First-principles data

With SCAN+rVV10, we obtain for a neutral Te vacancy (site 6 of 6) in Mg2BeCd3Te6 (space group P3m1) (48-atom cell, from the pure elements) (remark: doubtful: it includes the strain energy of another functional's geometry) an energy of formation of 3.14 eV.

Calculations on a neutral V_{Mg} center in Na2MgZrSe4 (space group P2/m, #10) (32-atom supercell, referenced to the pure elements) with PET-OMat-S (machine-learned potential) yield an energy of formation of 4.29 eV.

With HSE06+D3(BJ), we obtain for a neutral Te_{Sb} center (site 2 of 5) in ScSb5Se3Te6 (space group P1, #1) (30-atom supercell, referenced to the pure elements) (remark: doubtful: it includes the strain energy of another functional's geometry) an energy of formation of 1.13 eV.

Calculations on a neutral V_{Au} center (8-fold site) in LaAu5Ga2Sn (space group P4/mmm, #123) (36-atom supercell, referenced to the pure elements) with DFT (PBEsol) (remark: doubtful: a reported test of magnetic order or of stability may not show what is said of it) yield an energy of formation of 0.73 eV.

Calculations on a neutral V_{Bi} center in Pd3AuBi2Sb6 (space group R-3, #148) (48-atom supercell, referenced to the pure elements) with r2SCAN meta-GGA yield an energy of formation of 1.17 eV.

Calculations on a neutral P_{As} center (site 1 of 2) in Ga7PAs2Sb4 (space group Imm2, #44) (28-atom supercell, referenced to the pure elements) with vdW-DF-C09 (remark: doubtful: it includes the strain energy of another functional's geometry) yield an energy of formation of 0.00 eV.

With r2SCAN meta-GGA, we obtain for a neutral Sc vacancy in ScPd5Te (space group P4/mmm) (28-atom cell, from the pure elements) an energy of formation of 4.23 eV.

With vdW-DF2, we obtain for a neutral Mg interstitial in Mg3TiTa3N8 (space group R-3m) (30-atom cell, from the pure elements) (remark: doubtful: it includes the strain energy of another functional's geometry) an energy of formation of -2.27 eV.

With HSE06 hybrid DFT, we obtain for a neutral V_{Ga} center (site 2 of 4) in Ga2Al2AsSb3 (space group Pm, #6) (32-atom supercell, referenced to the pure elements) (remark: doubtful: it includes the strain energy of another functional's geometry) an energy of formation of 2.99 eV.

Calculations on a neutral V_{Te} center (site 1 of 2) in Y4SnPTe2 (space group P2/m, #10) (32-atom supercell, referenced to the pure elements) with r2SCAN meta-GGA yield an energy of formation of 4.31 eV.

With PET-OMat-S (machine-learned potential), we obtain for a neutral Ca vacancy in CaYRhPd (space group F-43m) (32-atom cell, from the pure elements) an energy of formation of 2.55 eV.

Calculations on a neutral Pt_{S} center (next to 1 Pt and 1 S) in BaPtS6 (space group P-1, #2) (24-atom supercell, referenced to the pure elements) with r2SCAN meta-GGA yield an energy of formation of 1.65 eV.

Calculations on a neutral V_{Sb} center (site 2 of 4) in In3Ga4Sb7 (space group I-4m2, #119) (28-atom supercell, referenced to the pure elements) with PET-MAD-S 1.6 (machine-learned potential) yield an energy of formation of 2.50 eV.

With DFT-LDA, we obtain for a neutral V_{Ti} center in TiNiSi4 (space group C2/m, #12) (36-atom supercell, referenced to the pure elements) (remark: doubtful: it includes the strain energy of another functional's geometry) an energy of formation of 3.02 eV.

Calculations on a neutral V_{La} center in BaLaNO (space group Pmc21, #26) (32-atom supercell, referenced to the pure elements) with r2SCAN meta-GGA yield an energy of formation of 7.37 eV.

Calculations on a neutral V_{Te} center (3-fold site) in BiTeO4 (space group Cc, #9) (24-atom supercell, referenced to the pure elements) with DFT (PBEsol) yield an energy of formation of 6.03 eV.

With DFT (PBEsol), we obtain for a neutral V_{Cu} center in Heusler Ni2CuSb (32-atom supercell, referenced to the pure elements) an energy of formation of 0.32 eV.

With r2SCAN meta-GGA, we obtain for a neutral V_{Si} center in USiS (space group P4/nmm, #129) (24-atom supercell, referenced to the pure elements) (remark: doubtful: it includes the strain energy of another functional's geometry) an energy of formation of 1.55 eV.

With DFT (PBEsol), we obtain for a neutral Pb-on-Sn antisite in PbSnSeTe (space group P2/m) (32-atom cell, from the pure elements) an energy of formation of -0.19 eV.

With HSE06 hybrid DFT, we obtain for a neutral V_{O} center (4-fold site) in Na2Li2HfO4 (space group C2/m, #12) (27-atom supercell, referenced to the pure elements) (remark: doubtful: it includes the strain energy of another functional's geometry) an energy of formation of 6.48 eV.

With r²SCAN+SOC, we obtain for a neutral V_{La} center in LaRh2Cu4 (space group I4/mmm, #139) (28-atom supercell, referenced to the pure elements) an energy of formation of 3.36 eV.

Calculations on a neutral Sb_{In} center (next to 4 Sb) in In3Ga2P2Sb3 (space group Cm, #8) (30-atom supercell, referenced to the pure elements) with HSE06 hybrid DFT (remark: doubtful: it includes the strain energy of another functional's geometry) yield an energy of formation of 1.57 eV.

With SevenNet-l3i5 (machine-learned potential), we obtain for a neutral Sb-on-As antisite in In4AsSb3 (space group P-1) (32-atom cell, from the pure elements) (remark: doubtful) an energy of formation of 0.03 eV.

Calculations on a neutral Pd_{In} center in La2Pd2In (space group P4/mbm, #127) (30-atom supercell, referenced to the pure elements) with DFT (PBEsol) yield an energy of formation of 0.46 eV.